According to r2SCAN+rVV10, C7H5N3OS (space group P21/c) has an electrons per atom (filled shells, N 2p) of 3.4, a band centre from the valence band top (filled shells, N 2p) of -5.06 eV, an electrons per atom (filled shells, S 3p) of 4.3 and a band centre from the valence band top (filled shells, S 3p) of -1.37 eV. At the r2SCAN+U+rVV10 level, PuVCl5 (plutonium vanadium chloride) (space group P21/m) shows an electrons per atom (filled shells, Pu 6d) of 1.8, an electrons per atom (filled shells, Pu 5f) of 5.2, a band centre from the valence band top (filled shells, Pu 5f) of -0.93 eV, an electrons per atom (filled shells, V 3d) of 3.6, a band centre from the valence band top (filled shells, V 3d) of -0.97 eV and an electrons per atom (filled shells, Cl 3p) of 5.4. According to r2SCAN+rVV10, Bi4Te3Se3 (space group R3m) has an electrons per atom (filled shells, Bi 6s) of 2.0, a band centre from the valence band top (filled shells, Bi 6s) of -10.65 eV, an electrons per atom (filled shells, Bi 6p) of 2.5, an electrons per atom (filled shells, Te 5s) of 1.9, a band centre from the valence band top (filled shells, Te 5s) of -10.67 eV and an electrons per atom (filled shells, Te 5p) of 4.3. According to r2SCAN meta-GGA, intermetallic ZrFePd6 (space group P4/mmm) has an electrons per atom (filled shells, Zr 4d) of 2.8, a band centre from the Fermi level (filled shells, Zr 4d) of -3.09 eV, an electrons per atom (filled shells, Fe 3d) of 6.3, a band centre from the Fermi level (filled shells, Fe 3d) of -4.27 eV, an electrons per atom (filled shells, Pd 4d) of 9.3 and a band centre from the Fermi level (filled shells, Pd 4d) of -2.98 eV. According to r2SCAN meta-GGA, Au5GeBi2 (space group Cm) has an electrons per atom (filled shells, Au 5d) of 9.7, a band centre from the Fermi level (filled shells, Au 5d) of -4.65 eV, an electrons per atom (filled shells, Ge 4s) of 1.7, a band centre from the Fermi level (filled shells, Ge 4s) of -8.61 eV, an electrons per atom (filled shells, Ge 4p) of 2.8 and a band centre from the Fermi level (filled shells, Ge 4p) of -4.05 eV. According to r2SCAN+rVV10, Co3AuSb12 (cobalt gold antimonide) (space group R-3) has an electrons per atom (filled shells, Co 3d) of 8.0, a band centre from the Fermi level (filled shells, Co 3d) of -2.22 eV, an electrons per atom (filled shells, Au 5d) of 9.5, a band centre from the Fermi level (filled shells, Au 5d) of -6.05 eV, an electrons per atom (filled shells, Sb 5s) of 1.7 and a band centre from the Fermi level (filled shells, Sb 5s) of -9.81 eV. According to r2SCAN meta-GGA, La2MgIrO6 (space group R-3) has an electrons per atom (filled shells, O 2p) of 4.9 and a band centre from the Fermi level (filled shells, O 2p) of -3.96 eV. At the r2SCAN meta-GGA level, Ca7H12At2 (space group P-6) shows an electrons per atom (filled shells, H 1s) of 1.7, a band centre from the valence band top (filled shells, H 1s) of -1.80 eV, an electrons per atom (filled shells, At 6p) of 5.6 and a band centre from the valence band top (filled shells, At 6p) of -2.35 eV. According to r2SCAN meta-GGA, K9Y3Si12O32F2 (space group P-1) has an electrons per atom (filled shells, K 3p) of 6.0, a band centre from the valence band top (filled shells, K 3p) of -11.12 eV, an electrons per atom (filled shells, Y 4d) of 1.1, a band centre from the valence band top (filled shells, Y 4d) of -2.26 eV, an electrons per atom (filled shells, Si 3p) of 0.9 and a band centre from the valence band top (filled shells, Si 3p) of -4.30 eV. According to r2SCAN+rVV10, Rb2CoPt2Se4 (rubidium cobalt platinum selenide) (space group C2/m) has an electrons per atom (filled shells, Se 4p) of 4.6 and a band centre from the valence band top (filled shells, Se 4p) of -3.69 eV. According to r2SCAN+rVV10, In8Te12S3 (space group C2/c) has an electrons per atom (filled shells, In 5s) of 1.1, a band centre from the valence band top (filled shells, In 5s) of -5.90 eV, an electrons per atom (filled shells, In 5p) of 1.7, an electrons per atom (filled shells, Te 5s) of 1.8, a band centre from the valence band top (filled shells, Te 5s) of -10.73 eV and an electrons per atom (filled shells, Te 5p) of 4.2. At the r2SCAN+rVV10 level, W2TeSe3 (space group P3m1) shows an electrons per atom (filled shells, Se 4p) of 4.3 and a band centre from the valence band top (filled shells, Se 4p) of -3.82 eV. According to r2SCAN meta-GGA, AlTi4S8 (space group F-43m) has an electrons per atom (filled shells, Al 3p) of 1.5, an electrons per atom (filled shells, Ti 3d) of 2.7, a band centre from the Fermi level (filled shells, Ti 3d) of -3.14 eV, an electrons per atom (filled shells, S 3p) of 4.7 and a band centre from the Fermi level (filled shells, S 3p) of -3.80 eV. At the r2SCAN+rVV10 level, RbAcSiS4 (space group P21/m) shows an electrons per atom (filled shells, S 3p) of 4.7 and a band centre from the valence band top (filled shells, S 3p) of -1.74 eV. According to r2SCAN meta-GGA, intermetallic V6CoSn (space group Pm-3) has an electrons per atom (filled shells, V 3d) of 4.0, a band centre from the Fermi level (filled shells, V 3d) of -1.65 eV, an electrons per atom (filled shells, Co 3d) of 7.7, a band centre from the Fermi level (filled shells, Co 3d) of -2.49 eV, an electrons per atom (filled shells, Sn 5s) of 1.3 and a band centre from the Fermi level (filled shells, Sn 5s) of -8.94 eV. According to r2SCAN+rVV10, C7H7IO3 (space group P21/c) has an electrons per atom (filled shells, I 5p) of 5.0 and a band centre from the valence band top (filled shells, I 5p) of -0.84 eV.